Computed values

VASP (PBE) gives Ag on the Pd(100) seed (+2% strain, 0.1 ML/s deposition at 330 K) a total barrier for downward step crossing of 0.491 eV, a decimal logarithm of the island density per square centimetre of 12.31, a bare area fraction of the seed at θ = 1 ML of 9.89 % and a fraction of atoms incorporated into the seed layer by exchange of 0.0 %.
VASP (PBE) predicts that Al on Al(100), at 210 K and 0.1 ML/s has a total barrier for downward step crossing of 0.308 eV, a decimal logarithm of the island density per square centimetre of 12.04, a bare area fraction of the seed at θ = 1 ML of 8.57 % and a fraction of atoms incorporated into the seed layer by exchange of 0.0 %.
VASP (PBE) gives Au grown on Pd(100) at 320 K with a deposition rate of 0.05 ML/s a total barrier for downward step crossing of 0.497 eV, a decimal logarithm of the island density per square centimetre of 12.71, a bare area fraction of the seed at θ = 1 ML of 4.02 % and a fraction of atoms incorporated into the seed layer by exchange of 0.0 %.